Calculated properties

Q: What does DSH give for Mg2Cd3S4Se (space group R3m)?
A: The calculated E_g^dir is 2.742 eV.

Q: What does GGA-PBEsol give for YNi3Si2 (space group Cmmm)?
A: The volume per atom is 13.4 A^3/atom.

Task: estimate the PET-MAD-S 1.6 (machine-learned potential) result for Y6Zn2AlIn3 (space group I4mm).
Answer: min. optical phonon freq. at Γ (imag. as negative) 61.27 cm-1

Q: What does PBEsol+SOC give for NdFe2Si2 (space group I4/mmm)?
A: The N(E) within ~0.2 eV of E_F is 1.641 states/eV per atom, the maximum atom-resolved spin moment is 2.866 μ_B and the largest magnitude of the atomic orbital moment μ_L is 2.197 μ_B.

Q: What does GGA-PBEsol give for elpasolite K2LiAlH6 (+1.6% (001) biaxial strain)?
A: The strain energy per atom is 1.075 meV/atom and the mean in-plane normal stress in the tension-positive convention is 0.911 GPa.

Q: What does GGA-PBEsol give for BaSrAl4S4Se4 (space group C222) (at 6 GPa) (remark: without LO-TO splitting)?
A: The maximum zone-center phonon frequency (no LO-TO splitting) is 504 cm-1.

Task: estimate the N12 result for VGeP (space group P4/nmm).
Answer: N(E) within ~0.2 eV of E_F 0.281 states/eV per atom

Q: What does rev-vdW-DF2 give for RbK2ScBr6 (space group R3)?
A: The volume per atom is 37.3 A^3/atom.

Q: What does PET-MAD-S 1.6 (machine-learned potential) give for ZrW2N3 (space group R32)?
A: The E_f is -0.77 eV per atom.

Task: estimate the HSE result for Ba2HfS2Se2 (space group I4/mmm) (+1.2% biaxial strain in the (001) plane).
Answer: length of lattice vector a 5.019 angstrom, lattice constant c 16.30 angstrom, density 5.460 g cm⁻³, average nearest-neighbor distance 2.761 angstrom, shortest S nearest-neighbour distance 2.510 angstrom and d_max from S to its first coordination shell 2.510 angstrom

Task: estimate the N12-SX result for Hf2SnSe6 (space group P-3m1) (+0.5% biaxial strain in the (0001) plane).
Answer: calculated electronic band gap 1.22 eV

Task: estimate the SevenNet-l3i5 (machine-learned potential) result for Au3Ag2 (space group C2/m).
Answer: E_f -0.04 eV per atom

Task: estimate the GGA-PBEsol result for La4N2S3 (space group C2/c) (+1.5% uniaxial deformation along [010]).
Answer: volume per atom 22.9 A^3/atom

Task: estimate the r²SCAN result for Ca2CdPd2 (space group C2/m).
Answer: N(E) within ~0.4 eV of E_F 0.409 states/eV per atom and maximum zone-centre phonon frequency ω_max of the modelled cell 208.7 cm-1

Q: What does LMBJ give for Na2BiSbSe4 (space group P2/m)?
A: The m_e* is 0.25 m_0.

Task: estimate the r2SCAN+rVV10 result for In3Ga2P4As (space group Imm2).
Answer: volume per atom 23.7 A^3/atom

Task: estimate the PET-OMat-S (machine-learned potential) result for ZrMoSe2Te2 (space group P3m1) (remark: doubtful: it includes the strain energy of another functional's geometry).
Answer: E_f -0.62 eV per atom

Q: What does GGA-PBEsol give for AuAgSb4 (space group P2/m)?
A: The N(E) within ~0.2 eV of E_F is 0.545 states/eV per atom.

Task: estimate the GGA-PBEsol result for KNa2Sb (space group Fm-3m) (+1.6% (001) biaxial strain) (remark: without LO-TO splitting).
Answer: maximum zone-center phonon frequency (no LO-TO splitting) 147 cm-1

Task: estimate the HSE result for Cd4STe3 (space group Amm2).
Answer: volume per atom 32.7 A^3/atom

Q: What does DFT-LDA give for β-Mg2Si (+2.4% uniaxial deformation along [001])?
A: The min. optical phonon freq. at Γ (imag. as negative) is 254.4 cm-1.

Task: estimate the GGA-PBEsol result for Ba4N2FCl (space group R-3m) (remark: without LO-TO splitting).
Answer: maximum zone-center phonon frequency (no LO-TO splitting) 420 cm-1

Q: What does HSE give for Ti6GaAs2 (space group P-62m)?
A: The calculated electronic band gap is 0.00 eV.

Task: estimate the DFT-LDA result for rock-salt CsBr (space group Fm-3m).
Answer: shear modulus (VRH average) 6.48 GPa, E_Hill 17.23 GPa, E − E(CsCl-type) 34.28 meV/atom, Hill-averaged Poisson ratio 0.328 and polycrystalline longitudinal elastic wave velocity v_l 2.490 km/s
Measurements on CsBr (CsCl structure, Pm-3m) find a longitudinal speed of sound of 2.464 km/s (polycrystal, derived from elastic constants and density, VRH average). Measurements on CsBr (Pm-3m) find a shear modulus of 8.9 GPa (298 K, Hill average of single-crystal elastic constants, ultrasonic), a Young's modulus of 22.7 GPa (polycrystal, 260 K, Hill average computed from single-crystal elastic constants) and a Poisson's ratio of 0.27.